Simulation summary

Within DFT-r2SCAN, Li_Cd (3-fold site) in Cd2InSbO6 in R3 (1-in-6 replacement) is found to have a unit-cell parameter a of 5.521 angstrom, a cell length c of 14.12 angstrom, an average distance from the dopant site to its 3 nearest neighbors of 2.098 angstrom and a ΔV/V (per-atom volumes) of -1.287 %. Within DFT-r2SCAN, the (11-20) surface of PtNi3 in R-3m (5.2 Å film) (remark: doubtful: the cell isn't fully relaxed) is found to have a work function of 4.62 eV. The (100) facet of CaScSe2 in P4/nmm (d_slab = 9.9 Å) was studied in vdW-DF-cx (remark: doubtful), where its density of states within about 0.2 eV of the Fermi energy equals 0.599 states/eV per atom. CdSnPAs in I212121 was studied in MACE-MPA-0 (machine-learned potential), where its E_form equals -0.11 eV per atom. Within TPSS, the (11-20) facet of LaSeF (lanthanum fluoride selenide) in P63/mmc (d_slab = 8.4 Å) is found to have a VBM depth below vacuum of 4.99 eV. Within r2SCAN+SOC, the (010) surface of HfNb2MoC4 in C2/m (6.3 Å film) is found to have a work function of 3.87 eV. Within rSCAN, Zr2Nb2WC5 in Cm is found to have a density of states within about 0.4 eV of the Fermi energy of 0.294 states/eV per atom. Within DFT (LDA), Cd_Zr in Zr3Zn3N in Fd-3m (1-in-12 replacement) is found to have a density of states within about 0.4 eV of the Fermi energy of 0.590 states/eV per atom.